1. Mo2Ir (Fm-3m), external pressure of 3 GPa: PBE near-Fermi-level density of states (DOS, window half-width ≈ 0.2 eV) 0.949 states/eV per atom, mean carrier speed at the Fermi energy 3.859 10⁵ m/s
2. Li2Be2CTe (P4mm), external pressure of 15 GPa: PW91 near-Fermi-level density of states (DOS, window half-width ≈ 0.2 eV) 0.189 states/eV per atom